Calculated properties

When LaCu4AsP2 (P4/nmm) is calculated with HSE06, the calculated bandgap is 0.0 eV.
We ran r2SCANh on half-Heusler AuScSn (F-43m) and found that its calculated bandgap is 0.5 eV.
When As2OPt2 (Cm) is calculated with r²SCAN, the calculated bandgap is 0.0 eV.
When HgLa2O4 (C2/m) is calculated with HSE06, the calculated bandgap is 3.9 eV.